Calculations on Y3Au3Sb4 (I-43d) with TASK yield a computed energy gap of 0.9 eV.
With HSE06, we obtain for rhombohedral Ca5Y4Te11 (R-3m) a computed energy gap of 1.8 eV.